Computed values

CoPt$_{7}$ [#225]; SevenNet-0 (machine-learned potential); lowest optical phonon frequency at Γ (imaginary shown as negative) 42.43 cm⁻¹
MnNbGaC [P-6m2]; r2SCAN; magnetic moment per atom 0.75 Bohr magnetons per atom
AlP [P63/mmc]; WC; D(E) averaged from about 0.2 eV below to about 0.2 eV above E$_{F}$ 0.166 states/eV per atom; Fermi-surface average of v$_{F}$ 4.408 10⁵ m/s
Sc$_{3}$CoIn [#194], -1.6% uniaxial deformation along [1$\bar{1}$00]; r2SCAN-L; D(E) averaged from about 0.2 eV below to about 0.2 eV above E$_{F}$ 0.938 states/eV per atom